Calculations on Na on Al's site in wurtzite AlN (P63mc) (charge 0, spin 1, about Cs symmetry, nucleus: N with 3 Al at 1.88 to 1.91 Å and 1 Na at 2.21 Å, with the most spin, mean of 2 alike) with r²SCAN on HSE06 geometries (remark: in a test radical the isotropic part was over 25% off the all-electron value) yield a ¹⁴N Fermi contact hyperfine constant of 20.0 MHz and a ¹⁴N anisotropic hyperfine constant b (A∥ = a + 2b) of 16.8 MHz.

Calculations on a pair made of a calcium atom occupying a gallium lattice site and a fluorine atom occupying a nitrogen lattice site in hexagonal GaN (charge 0, spin 1/2, about C1 symmetry, nucleus: N with 4 Ga at 1.93 to 1.96 Å, 1.96 Å from the atom with the most spin, the lower in isotropic coupling's size of 2 such) with r²SCAN on HSE06 geometries (remark: this charge is never the stable one; in a test radical the isotropic part was over 25% off the all-electron value) yield a ¹⁴N Fermi contact hyperfine constant of 39.4 MHz and a ¹⁴N anisotropic hyperfine constant b (A∥ = a + 2b) of 3.94 MHz.

Calculations on a boron-on-nitrogen antisite in cubic BN (F-43m) (charge +1, spin 1/2, about Cs symmetry, nucleus: N with 4 B at 1.54 to 1.59 Å, 2.39 Å from the atom with the most spin) with HSE06 hybrid DFT (remark: the ground state is unsure) yield a ¹⁴N Fermi contact hyperfine constant of 8.37 MHz, a ¹⁴N anisotropic hyperfine constant b (A∥ = a + 2b) of 3.10 MHz, a ¹⁴N NQCC of 0.73 MHz, an asymmetry of the EFG tensor of 0.76, a spin density integrated over the atom's Voronoi cell of 0.046 electrons and an integrated s spin density inside the atomic PAW sphere of 0.003 electrons.

With HSE06 hybrid DFT, we obtain for a bismuth atom occupying a silicon lattice site in β-Si3N4 (charge 0, spin 1/2, about Cs symmetry, nucleus: N with 2 Si at 1.70 Å and 1 Bi at 2.09 Å, 3.32 Å from the atom with the most spin) (remark: this charge is never the stable one) a ¹⁴N Fermi contact hyperfine constant of 35.7 MHz, a ¹⁴N anisotropic hyperfine constant b (A∥ = a + 2b) of 4.84 MHz, a ¹⁴N NQCC of -2.61 MHz, an asymmetry of the EFG tensor of 0.28, a spin density integrated over the atom's Voronoi cell of 0.087 electrons and an integrated s spin density inside the atomic PAW sphere of 0.012 electrons.